MgNiO2 [P4/mmm, tetragonal], temperature: 300, grain: 20 by Boltzmann equation in r2SCAN+U (remark: without scattering by spins) -> average lattice thermal conductivity at 300 K from the Boltzmann transport equation with r2SCAN+U 45.38 W/(m K), lattice thermal conductivity along the least conductive direction at 300 K (BTE, r2SCAN+U) 42.57 W/(m K), ratio of maximum to minimum directional lattice thermal conductivity at 300 K from the Boltzmann transport equation with r2SCAN+U 1.10, average κ_lat (r2SCAN+U, 300 K, grain size 20 nm) 11.4 W/(m K)
Cu3Ge [P63cm] by r²SCAN -> r2SCAN square-wire resistivity ρ (w = 8 nm, T = 300 K, any SOC correction included) 27.8 μΩ cm, electron transport relaxation time τtr at 300 K (Drude model, r2SCAN, incl. any SOC correction) 9.5 fs, phonon-limited resistivity at 77 K from the Ziman formula (r2SCAN, including any spin-orbit correction) 3.62 μΩ cm, bare plasma frequency from the r2SCAN functional, after any correction for spin-orbit effects 5.45 eV, phonon-limited TCR at 300 K (r2SCAN, including any SOC correction) 0.346 % per K, r2SCAN electrical resistivity anisotropy ratio (max/min, including any SOC correction) 1.07
ordered PbSe0.75S0.25 [Pm-3m, cubic] by HSE (remark: without spin-orbit coupling) -> calculated electronic band gap 0.6 eV
ordered Ga0.2Al0.8N [R3m, rhombohedral] by r²SCAN -> crystallographic density Dx 3.88 g/cc, ΔE vs. competing phases 8 meV/atom, cohesive energy (E_coh) 5.54 eV/atom
GaGeTe [R-3m, rhombohedral], carriers: both by HSE -> minimum vertical separation between the two lowest conduction bands near the CBM (HSE06, up to 5 eV) 0.56 eV, minimum effective mass of holes over all directions at the HSE06 level 0.10 m_0, HSE06-calculated hole mass mh along the highest-mass direction 0.55 m_0, assured valence-band density of states effective mass at the HSE06 level 0.27 m_0, p-type Fermi surface complexity factor calculated with the HSE06 hybrid functional 1.4, assured valence-band Fermi surface complexity factor Nv*K* from HSE06 1.4
Sm3Ni6Sb5 [P-6, hexagonal] by r2SCAN+rVV10 -> formation energy per atom -0.7 eV/atom
Cs3RbPb2Ge2 [I-42d, tetragonal] by r2SCAN+rVV10 -> largest eigenvalue of κ_lat (r2SCAN, phonon BTE, T = 300 K) 0.23 W/(m K)
K2HgZn2GeTe6 [C2/c] by r²SCAN -> compression modulus 21 GPa
Cu3O4 [P2_1/c, monoclinic] by r2SCAN+U -> formation energy per atom -0.6 eV/atom
rock-salt SrO [Fm-3m, cubic] by r²SCAN -> net magnetic moment μ 0.0 μ_B/atom
InGaSe3 [P6_1, hexagonal] by TASK -> calculated min. direct gap minus Eg (TASK mGGA) 0.08 eV
MgBeGeSiN4 [Pc] by r²SCAN -> formation energy per atom -1.0 eV/atom